First-principles data

Formula & Space group & Case & Functional & Remark & Result \\
\hline
2×1-reconstructed Si$_{0.5}$Ge$_{0.5}$(100) surface, one Cl per dimer atom & - & etch step (*Si)GeCl3 + H(g) → *Si• + GeHCl3(g) (H• breaking the last Ge-Si back bond, from the Ge side; once the site has reacted with 2 Cl2), at a site where one Ge atom starts bonded to Cl at 2.17, Cl at 2.17, Cl at 2.17, Si at 2.52 Å, 1.22 nm² cell & RPBE//r2SCAN+rVV10 & not checked against measurements; includes the strain of a crowded layer; one random arrangement of the alloy & adsorption energy before reaction (negative if bound) 0.07 eV; reaction energy (from the separated reactants to the separated products, at the best site found) -4.64 eV \\
wurtzite AlN & P63mc & Zn on Al's site next to a vacancy of N, charge -1, spin 1/2, about Cs symmetry, nucleus: Al with 3 N at 1.88 to 1.91 Å, with the most spin & PBEsol on HSE06 geometries & the isotropic part lacks core polarization & isotropic ²⁷Al hyperfine coupling a 265 MHz; axial ²⁷Al hyperfine coupling b (A∥ = a + 2b) 16.3 MHz \\